DFT results

At the PBEsol level, CoO₆Sr₂V (space group P4/mmm, #123) (P = 16 GPa) (remark: doubtful) shows a net magnetization of 0.16 μB/atom.